Compound  Functional  Remark  Formation energy of the defect [eV]
O_3c vacancy with Nb and Si neighbors in HfO₂ under Δμ(O) = −3.4 eV  VASP (PBEsol, Makov-Payne)  Fermi level 2 eV below the conduction edge  2.40